Computed values

Within harmonic transition-state theory on RPBE//rev-vdW-DF2, the HCHO* → HCO* + H* reaction on toluene-precovered (1.1 toluene/nm²) Mo(110) (1.75 nm² cell) (remark: any barrier to entering the layer is left out) is found to have a log10 of the reaction probability per collision from the gas (300 °C, if the layer doesn't block it) of 0.0.